[r2SCAN meta-GGA] ordered SrHf₀.₂₅Zr₀.₇₅O₃ (space group P1̄, No. 2): electrons per atom (filled shells, Hf 5d) = 1.8, band centre from the valence band top (filled shells, Hf 5d) = -2.57 eV, electrons per atom (filled shells, Zr 4d) = 1.8, band centre from the valence band top (filled shells, Zr 4d) = -2.58 eV, electrons per atom (filled shells, O 2p) = 5.1, band centre from the valence band top (filled shells, O 2p) = -1.52 eV